At the HSEsol level, a (010)-oriented monoclinic Rb₂ZrCl₄Br₂ surface in C2/m, #12 (7.2 Å film) (remark: doubtful: it includes the strain energy of another functional's geometry) shows a surface energy of 0.1 J/m2. According to GGA-PBEsol, a thin film exposing the (001) face of Mg₂ZnO₃ (about 13 Å thick ({100} on the underlying cubic axes), with Cd for the outermost Zn) has a mean distance to the nearest neighbour of 2.109 Å, a height between the outermost atoms of 11.16 Å and a distance from a replaced site to the nearest atom of the rest of the film of 2.125 Å. According to WC, a (010)-oriented monoclinic Ga₂AlBAs₄ surface in Cm, #8 (9.6 Å film) has an electron affinity of 4.4 eV. At the PET-OMat-S (machine-learned potential) level, Sc6SiGe2Br6 in C2/m (remark: doubtful: it includes the strain energy of another functional's geometry) shows a formation energy of -1.4 eV/atom. According to r²SCAN+D3(BJ), neutral Te on the Zn site (next to 1 S and 3 Te) in orthorhombic ordered ZnS₀.₁₂₅Se₀.₁₂₅Te₀.₇₅ in Pmm2, #25 (32-atom cell, from the pure elements) has a formation energy of 3.5 eV. At the r²SCAN+D3(BJ) level, K substituting for Sr in Sr2CuSi2O7 in P-421m (1 in 8) shows a net spin moment of the cell of 5 μB and a largest spin moment on one atom of 0.813 μB. According to HISS, a neutral vacant Pd site (9-fold site) in tetragonal SrPd₃Si in P4/nmm, #129 (40-atom cell) has a density of states within about 0.4 eV of the Fermi level of 0.297 states/eV per atom. According to HSE, a (001)-oriented monoclinic K₂VBr₆ surface in C2/m, #12 (5.9 Å film) has a magnetic moment of 0.1 μB/atom. At the HSE level, a neutral vacant Sc site in hexagonal ScAuIn in P6̄2m, #189 (27-atom cell, from the pure elements) (remark: doubtful: it includes the strain energy of another functional's geometry) shows a formation energy of 2.5 eV. At the r²SCAN level, a Cd dopant on a Mn site (3-fold site) in cubic Mn₂₃C₆ in Fm3̄m, #225 (1 in 23) (remark: doubtful) shows a density of states within about 0.4 eV of the Fermi level of 0.587 states/eV per atom, a spin polarisation near the Fermi level of 4.49 %, a net spin moment of the cell of 3.685 μB and a largest spin moment on one atom of 3.610 μB. At the HSE06+D3(BJ) level, a Sb dopant on a Te site (next to 1 Ga and 2 In) in triclinic ordered In₀.₁₂₅Ga₀.₈₇₅Te₀.₂₅Se₀.₇₅ in P1, #1 (1 in 4) (remark: doubtful: it includes the strain energy of another functional's geometry) shows a substitution energy of 1.4 eV. According to GGA-PBEsol, a (010)-oriented monoclinic ordered AlP₀.₄As₀.₄Sb₀.₂ surface in Cm, #8 (6.0 Å film) has an electron affinity of 5.2 eV. At the HSE level, the (001) surface of YRu4P2 in P42/mnm (7.5 Å film) shows a computed band gap of 0.0 eV. According to GGA-PBEsol, a neutral vacant Ge site in cubic Cu₇Ge in Fm3̄m, #225 (32-atom cell) has a density of states within about 0.4 eV of the Fermi level of 0.325 states/eV per atom. According to r²SCAN, a Cu dopant on a Co site in tetragonal SrVCoP₂ in I4̄m2, #119 (1 in 5) has a substitution energy of 0.2 eV. At the GGA-PBEsol level, trigonal Nb₂Si₃C₅ in P3m1, #156 shows a formation energy of 0.1 eV/atom. According to r²SCAN, Sn2Ge2Si3C in Pm has a density of 4.596 g/cm³, a mean distance to the nearest neighbour of 2.267 Å, a lattice constant a of 6.845 Å, a lattice constant b of 3.919 Å, a lattice constant c of 13.09 Å and a β of the conventional cell of 99.81 °. At the TPSSh level, tetragonal ordered AlP₀.₄Sb₀.₆ in I4̄m2, #119 shows a computed widest gap near the Fermi level of 1.266 eV and a computed gap between filled and empty levels of 1.266 eV. According to LAK, SrNb2O6 in C2/m has an electron effective mass of 1.18 m_e. According to HISS+SOC, the (010) surface of Zn3SeTe2 in Cc (18.8 Å film) has a computed band gap of 2.5 eV. At the GW (G₀W₀@r²SCAN) level, a neutral O interstitial in monoclinic ordered MoS₀.₇₅Se₀.₅Te₀.₇₅ in Pm, #6 (24-atom cell) shows a computed widest gap near the Fermi level of 1.095 eV and a computed gap between filled and empty levels of 1.095 eV. According to r²SCAN-L, neutral Sb on the In site in monoclinic ordered In₀.₂₅Ga₀.₇₅Sb in Pm, #6 (32-atom cell) has a computed gap between filled and empty levels of 0.000 eV. At the GGA-PBEsol level, a Ge dopant on a Ga site (site 5 of 5) in monoclinic Ga₅Al₂Sb₇ in Cm, #8 (1 in 15) (remark: doubtful) shows a substitution energy of 0.8 eV. According to r²SCAN, the (100) surface of B19 MoRh in Pmma (13.1 Å film) has a computed band gap of 0.0 eV. In experiments on bulk MoRh (phase not stated), the band gap is 0 eV (a metal, no gap). According to rev-vdW-DF2, the (100) surface of Pt4Pd4Bi in I4/mmm (16.9 Å film) has a density of states within about 0.2 eV of the Fermi level of 1.183 states/eV per atom. At the MS-B86bl level, a neutral vacant In site (next to 2 As and 2 S) in tetragonal AgIn₃As₂S₂ in P4̄m2, #115 (32-atom cell) shows a computed gap between filled and empty levels of 0.000 eV. According to N12-SX, cubic Cs₂LuAgF₆ in Fm3̄m, #225 has a computed band gap of 4.8 eV. According to HSE, a Pd dopant on a Si site in Mn5Si3-type Y₅Si₃ (1 in 12) has a substitution energy of 0.6 eV. According to DFT-LDA, a neutral vacant Ge site (site 5 of 9) in monoclinic SnGe₉Si₂ in Cm, #8 (36-atom cell) has a computed gap between filled and empty levels of 0.000 eV. According to r²SCAN, CdInPS in R3m has a computed smallest direct gap of 1.146 eV. According to r²SCAN, a (100)-oriented orthorhombic IrGe surface in Pnma, #62 (13.9 Å film) has a work function of 4.9 eV. At the r²SCAN+rVV10 level, a (112̄0)-oriented hexagonal AuAg surface in P6̄m2, #187 (7.1 Å film) shows a computed band gap of 0.0 eV.